First-principles data

Calculations on the reaction AsH2C(CH3)3(g) → AsHC(CH3)3* + H* (dissociative adsorption) at the two atoms of the upper terrace's last dimer (bare Si and bare Si) on otherwise H-saturated Si(001)(2×1) containing rebonded SB steps (cell cross-section 4.73 nm² parallel to the surface) with r2SCAN+rVV10 yield a zero-point correction to the activation barrier (from the adsorbed state) of -0.07 eV, a zero-point correction to the transition-state energy (relative to the separated reactants) of -0.04 eV, a zero-point correction to the adsorption energy before reaction of 0.02 eV and a zero-point correction to the reaction energy (from the separated reactants to the product) of 0.02 eV.
With r2SCAN+rVV10, we obtain for the etch step (*O)3Si(NH2) + H2O(g) → (*O)3Si(OH) + NH3(g) (H2O replacing NH2) on α-cristobalite SiO2(101) with 4.9 single silanols per nm² (1.63 nm² cell) a zero-point correction to the activation barrier (from the adsorbed state) of -0.11 eV, a zero-point correction to the transition-state energy (relative to the separated reactants) of 0.00 eV, a zero-point correction to the adsorption energy before reaction of 0.11 eV and a zero-point correction to the reaction energy (from the separated reactants to the separated products) of 0.01 eV.